{"compound": "Si2GeC3", "space_group": "Cm", "method": "r2SCAN", "shortest Ge nearest-neighbour distance [Å]": 1.934, "distance from germanium to the furthest atom in its first coordination sphere [Å]": 1.983}
{"compound": "CH4N2Se", "space_group": "P-421m, no. 113", "method": "r2SCAN+D3(BJ)", "remark": "doubtful: the result may have an error that comes from the set-up or the analysis", "CBM effective mass [m₀]": 1.83}
{"compound": "In2YNaI6", "space_group": "R3, no. 146", "method": "r2SCAN", "C33 [GPa]": 14.79, "C44 [GPa]": 5.91, "Poisson's ratio from the Hill-averaged bulk and shear moduli": 0.359, "speed of sound (longitudinal, polycrystalline) [km/s]": 2.114, "vt (polycrystal) [km/s]": 0.992, "elastic Debye temperature θD [K]": 94.78}
{"compound": "Al3Y9SO2", "space_group": "P-3m1, no. 164", "system": "-0.75% uniaxial strain along [0001]", "method": "r2SCAN", "unit-cell edge length a [Å]": 6.873, "c lattice constant [Å]": 8.340, "density [g/cm^3]": 4.599, "average nearest-neighbor distance ⟨dNN⟩ [Å]": 2.586, "shortest Al nearest-neighbour distance [Å]": 3.400, "distance from aluminum to the furthest atom in its first coordination sphere [Å]": 3.439}
{"compound": "alpha-Fe2O3", "system": "at 2.5 GPa", "method": "r2SCAN", "remark": "doubtful: the run may have ended in a false, metastable or unconverged electronic or spin state", "volume change [%]": -16.29}
{"compound": "GaZnCuO3", "space_group": "P3m1, no. 156", "system": "on the lattice of CuZnAlO3", "method": "r2SCAN+D3(BJ)", "average nearest-neighbor distance ⟨dNN⟩ [Å]": 2.003, "average of the 6 shortest interatomic distances from the Ga site [Å]": 1.981}
{"compound": "H4CrO2Cl2", "space_group": "C2/m, no. 12", "system": "spins up-up-down", "method": "OFR2", "largest on-site spin moment [μ_B]": 3.665, "ΔE relative to the FM-initialised state [meV per Cr atom]": -12.48}
{"compound": "Lu2MgB6", "space_group": "P63/mmc, no. 194", "method": "r2SCAN+SOC", "electronic DOS in a window of about ±0.4 eV centered on the Fermi energy [states/eV per atom]": 0.242}